Computed values

## rhombohedral SrPdF₆ (R3̄m, rhombohedral), (112̄0) slab, film thickness 10.9 Å
TASK results
VBM depth below vacuum: 8.73 eV

## monoclinic LaBiO₂Se (P2₁/m, monoclinic), (110) slab, film thickness 10.3 Å
HSE12s results
VBM depth below vacuum: 5.57 eV

## CdCl2-type NiO₂, 2D sheet, 2-layer slab
DFT-LDA results
VBM depth below vacuum: 8.23 eV

## Cu2HgGeS2Te2 (Fmm2), (110) surface, 14.5 Å film
HSE06 hybrid DFT results
remark: doubtful: the cells may differ in a second way, such as a distortion that only some of them made, so their differences needn't come from the stated change
VBM depth below vacuum: 5.57 eV

## Hf₃ZrS₂Se₆, 2D sheet
r2SCAN meta-GGA results
VBM depth below vacuum: 6.07 eV

## ZrSnSe4 (Imm2), sheet, 2 layers
r2SCAN meta-GGA results
remark: doubtful
VBM depth below vacuum: 5.68 eV

## trigonal Ba₂CdZnO₂S₂ (P3m1, trigonal), (112̄0) slab, film thickness 4.1 Å
DFT (PBEsol) results
VBM depth below vacuum: 4.44 eV

## In2Ga3P2Sb3 (Cm), (010) surface, 8.5 Å film
r2SCAN meta-GGA results
VBM depth below vacuum: 5.07 eV

## Sr₂NF, film, in (001) orientation,, roughly 13 Å in thickness, outermost F sites occupied by H
DFT (PBEsol) results
VBM depth below vacuum: 2.64 eV

## tetragonal La₂NBi (P4/nmm, tetragonal), (100) slab, film thickness 4.8 Å
HSE06 hybrid DFT results
VBM depth below vacuum: 3.33 eV

## monoclinic Cs₂BaCd₂Te₄ (C2/m, monoclinic), (010) slab, film thickness 9.4 Å
PBEsol+D3(BJ) results
VBM depth below vacuum: 3.53 eV

## monoclinic Mg₆SSe₅ (C2/m, monoclinic), (010) slab, film thickness 11.5 Å
r2SCAN meta-GGA results
VBM depth below vacuum: 5.23 eV

## RbAu2AsS4 (I222), (100) surface, 9.3 Å film
r2SCAN meta-GGA results
VBM depth below vacuum: 5.46 eV

## ZrSnS4 (P21/m), sheet, 1 layer
TASK results
VBM depth below vacuum: 7.11 eV

## hexagonal CsSnSb (P6₃mc, hexagonal), (112̄0) slab, film thickness 4.5 Å
DFT (PBEsol) results
VBM depth below vacuum: 2.93 eV

## rutile MgF2 (P42/mnm), (110) surface, 9.8 Å film
r2SCAN meta-GGA results
VBM depth below vacuum: 9.21 eV

## rhombohedral Mg₃Bi₂ (R3̄c, rhombohedral), (0001) slab, film thickness 8.6 Å
MS-PBEl results
VBM depth below vacuum: 4.25 eV

## monoclinic Sr₃In₂As₄ (C2/m, monoclinic), (010) slab, film thickness 8.7 Å
HSE12s results
VBM depth below vacuum: 4.00 eV

## orthorhombic MgZnTe₂ (Pna2₁, orthorhombic), (100) slab, film thickness 11.4 Å
vdW-DF3-opt2 results
VBM depth below vacuum: 5.67 eV

## LaBiO₄, film, in (001) orientation,, roughly 10 angstroms thick, using the ordered phase's crystallographic axes, outermost oxygen atoms replaced by selenium
HSE06 hybrid DFT results
VBM depth below vacuum: 6.29 eV

## monoclinic HgPb₂Br₄ (C2/m, monoclinic), (001) slab, film thickness 21.7 Å
HSE12s results
VBM depth below vacuum: 6.97 eV

## trigonal Sn₂NiF₆ (P3̄, trigonal), (101̄0) slab, film thickness 20.3 Å
r2SCAN meta-GGA results
VBM depth below vacuum: 6.36 eV

## AcCN2F (P21/m), (010) surface, 6.2 Å film
HISS results
VBM depth below vacuum: 5.80 eV

## monoclinic HfZrSe₃Te (C2/m, monoclinic), 2D sheet, 3-layer slab
rVV10 results
remark: doubtful: the cells may differ in a second way, such as a distortion that only some of them made, so their differences needn't come from the stated change
VBM depth below vacuum: 5.33 eV